Formula; Symmetry; Functional; Stiffness coefficient c11 [GPa]; Stiffness coefficient c12 [GPa]; Stiffness coefficient c13 [GPa]; Stiffness coefficient c33 [GPa]; Stiffness coefficient c44 [GPa]; Stiffness coefficient c14 [GPa]
Sc2PSe; R-3m, rhombohedral; r2SCAN; 178; 47.0; 58.3; 162; 75.5; 17.9